* CO2 (carbon dioxide) (space group P4_2/mnm, #136), pressure: 2 GPa: DFT (r2SCAN) (remark: doubtful) hole effective mass mh* harmonically averaged over directions 2.593 m_0
* Pb4Ge3Sn (space group Amm2, #38), pressure: 1 GPa: DFT (LDA) V/N 31.1 A^3/atom
* TaCo (space group Pm-3m, #221), -2% (001) biaxial strain: PBEsol+DMFT (remark: not the ground state) largest persistent d-electron local moment in the paramagnet 0.648 μB, largest instantaneous d-shell magnetic moment 1.538 μB, quasiparticle mass enhancement 1/Z 1.813
* Hf2FeIr3 (space group Cmmm, #65), -0.75% [001] uniaxial strain: DFT (r2SCAN) average DOS within approximately ±0.2 eV of the Fermi level 0.497 states/eV per atom, near-EF spin polarization -33.63 %, largest on-site spin moment 2.711 μB